Computed values

ωB97M-V//ωB97X-D3(BJ) predicts that formation of the H⁺ fragment ion from gaseous BH₃(NH₃)⁺ by neutral loss of BH₂(NH₃) (remark: not checked against measurements) has a ΔE of dissociation at 0 K of 8.68 eV.
ωB97M-V//ωB97X-D3(BJ) gives the gas-phase dissociation MoCp2H2⁺ → MoCpH2 + Cp⁺ (remark: not checked against measurements) a ΔE of dissociation at 0 K of 7.06 eV.
ωB97M-V//ωB97X-D3(BJ) gives the gas-phase reaction RuCl₂(CO)₃⁻ → RuCl(CO)₃ + Cl⁻ (remark: not checked against measurements) a ΔE of dissociation at 0 K of 2.06 eV.
ωB97M-V//ωB97X-D3(BJ) predicts that the gas-phase dissociation InMe(OH2)⁺ → In(OH2) + CH3⁺ (remark: not checked against measurements) has a ΔE of dissociation at 0 K of 5.27 eV.